* molybdenum disilicide (MoSi<sub>2</sub>) [I4/mmm], interstitial F (F<sub>i</sub>) diffusion, slowest direction, parallel to [001]: RPBE + harmonic transition-state theory on rescaled r²SCAN geometries and vibrations (remark: not checked against measurements; most of the impurity would be trapped at vacancies, so a measured diffusivity would be lower) log10 of the diffusivity in m²/s (100 °C) -14.4, log10 of the diffusivity in m²/s (400 °C) -10.9, log10 of the diffusivity in m²/s (800 °C) -9.3, activation energy of diffusion (Arrhenius slope at 400 °C) 0.58 eV, log10 of the diffusion prefactor D0 in m²/s (400 °C) -6.5
* β-phase Si<sub>3</sub>N<sub>4</sub> (10-10) surface functionalized with NH<sub>2</sub> at 4.5 groups/nm² and NH at 4.5 groups/nm², etch step (*N)3Si(OH) + H2O(g) + H2O(g) → (*N)2Si(OH)2 + *NH + H2O(g) (H2O breaking the Si-N back bond, with a second H2O as the proton's relay), 1.32 nm² surface cell: HSE06-D3(BJ)//r²SCAN+rVV10 with a ωB97M-V cluster correction (remark: r2SCAN+rVV10 missed its lab check on barriers) activation barrier (from the adsorbed state) 2.86 eV, transition-state energy (relative to the separated reactants) 1.63 eV, reverse barrier (from the adsorbed products) 1.63 eV
* TiAl3 [I4/mmm], He migration by the interstitial mechanism, at the highest saddle for diffusion within the (001) plane, He next to 3 Al: r2SCAN (remark: rough, from a coarse k-mesh) relaxation volume 9.2 Å³
* protolytic elimination of C<sub>2</sub>H<sub>6</sub> from Al(C<sub>2</sub>H<sub>5</sub>)<sub>2</sub>F + HF to form Al(C<sub>2</sub>H<sub>5</sub>)F<sub>2</sub> in the gas phase: ωB97M-V//ωB97X-D3(BJ) Eckart tunneling factor at the highest transition state (100 °C) 1, Eckart tunneling factor at the highest transition state (200 °C) 1, Eckart tunneling factor at the highest transition state (300 °C) 1, Eckart tunneling factor at the highest transition state (400 °C) 1
* H<sub>3</sub>PO<sub>4</sub>-aided breaking of the Si-Si bond by H2O under aqueous conditions in silicon modeled as the cluster Si(SiH<sub>3</sub>)<sub>2</sub>F-SiH<sub>3</sub>, with 3 extra explicit water molecules and 1 M etchant, via an associative route: ωB97M-V/C-PCM//B3LYP-D4 (remark: this method missed its lab check) Gibbs energy barrier at 25 °C (largest rise from the reactants or any minimum reached first) 117.0 kJ/mol, log10 of the Eyring rate per bond in s⁻¹ (25 °C, 1 mol/L of etchant) -7.7
* aqueous ionization of [Ca(C<sub>2</sub>H<sub>3</sub>O<sub>2</sub>)(H<sub>2</sub>O)<sub>6</sub>]⁺ to [Ca(C<sub>2</sub>H<sub>3</sub>O<sub>2</sub>)(OH)(H<sub>2</sub>O)<sub>4</sub>] and H⁺ accompanied by H<sub>2</sub>O loss, ligand, in any protonation state: acetate: r²SCAN-D4/SMD//B3LYP-D4 with no outer waters and a literature proton hydration energy (remark: the same calculation in ωB97M-V/SMD missed its lab check; the method's mean absolute error on like measurements is 4.0 log units) pKa at 25 °C 16.0
* a-InGaO (In:Ga = 1:2), O atom (bonded to 3 Ga at 1.86 to 2.03 Å), pristine structure from quench run 5: LAK on r²SCAN geometries (remark: such values missed their lab check; a learned potential made the glass) quadrupole coupling C_Q of ¹⁷O 5.36 MHz
* hafnium dioxide (HfO<sub>2</sub>) [P4<sub>2</sub>/nmc], Mg on the Hf site: HSE06 (remark: the host's gap may be too narrow) transition level above valence band (+2/0) 1.59 eV, transition level below conduction band (+2/0) 4.74 eV
* third intermediate in the aqueous cleavage of the Ge-O bond of Ge(OH)3-OSiH3 (a cluster model of SiGe's oxide) by water, 6 further explicit waters, in pure water, associative path; at this point: adduct: ωB97M-V/SMD//B3LYP-D4 Ge-O Wiberg bond order (bond to the leaving group) 0.35, intrinsic atomic orbital charge on the central Ge 1.74 e, intrinsic atomic orbital charge on the leaving O -0.85 e
* substitutional Mn on Sc sites at the Al<sub>3</sub>Sc(111)/TiN(111) interface (Ti-terminated TiN), one impurity atom per 0.87 nm², near-coincidence match of 1:4 surface cells, in-plane rotation 0°, misfit accommodated by straining TiN -3.4% and -3.4%: r2SCAN (remark: this method missed its lab check; an idealized interface, with no sites tried inside the TiN; the conductor would break within itself first) Rice-Wang change in the work of separation per solute atom (negative if embrittling) (solute on the Al3Sc fracture surface) 0.33 eV, change in the work of separation per area (solute on the Al3Sc fracture surface) 0.06 J/m²
* Si(100)-(2×1), with one H on each dimer atom, band of the rock of CH3 bonded to Si (mixed with the antisymmetric Si-C stretch of CH3 bonded to Si; the 3rd highest in wavenumber of 3 such; 2 modes per cell) at the reacting site after the step Si-H* + SiMe3Cl → Si-SiMe3* + HCl, 1.2 nm² cell: r²SCAN+rVV10 (remark: the product may have lower forms) harmonic wavenumber (intensity-weighted mean) 687 cm-1, harmonic wavenumber with D in place of H 530 cm-1
* a-InZnO (In:Zn = 2:1), O atom (bonded to 2 In and 1 Zn; to 3 In and 1 Zn without the defect; 3.73 Å from the defect) at interstitial H (charge +1; as a hydroxyl; nearest metals Zn at 2.5 Å, In at 2.6 Å, In at 2.6 Å, Zn at 2.7 Å and In at 2.8 Å): HSE06 on r²SCAN geometries (remark: such values missed their lab check; a learned potential made the glass) quadrupole coupling C_Q of ¹⁷O 4.02 MHz